DFT results

At the LDA level, Al2 F1 H5 [#5] (remark: doubtful: it includes the strain energy of another functional's geometry) shows a formation energy referenced to the R-3c phases of AlH3 and AlF3 of 27.62 meV per atom.